First-principles data

BEEF-vdW run on Mg2NiAg (Fm-3m) finished: lowest optical phonon at the zone centre (negative if imaginary) = 101.0 cm⁻¹